DFT results

crystal; case; method; remark; segregation energy from a substitutional site in bulk W (negative if bound) (most stable site) [eV]
W (bcc) sigma-5 (310)[001] symmetric tilt boundary containing Re; one solute atom per 0.79 nm²; RPBE; the same calculation in r2SCAN missed its lab check; -0.39